First-principles data

Compound	Symmetry	Method	ε_1 at 633 nm	Imaginary part of the dielectric constant at a wavelength of 633 nm
ZrRuAu2	P4/mmm	DFT-r2SCAN	17	51
Pt5NiMg4	P4/mmm	DFT-r2SCAN	-9.3	19
PtNi3	Pmmm	DFT-r2SCAN	-15	23
MgIr3Al2	P4/mmm	DFT-r2SCAN	2.0	13
GaYLa2C	P4/mmm	DFT-r2SCAN	3.1	17
Al8CaBa3	R3m	DFT-r2SCAN	-8.6	19
Zn11CuY	C2/m	DFT-r2SCAN	-4.0	24
Mg2AgGa3	Pmm2	DFT-r2SCAN	-26	36
VTaB4	Immm	DFT-r2SCAN	-15	18
Zn6Ag2Pd	P-62m	DFT-r2SCAN	-14	12
Pd7CaGe2	I4/mmm	DFT-r2SCAN	-4.0	23
C20H20F6O4PS8	P-1	r2SCAN+rVV10	3.2	0.07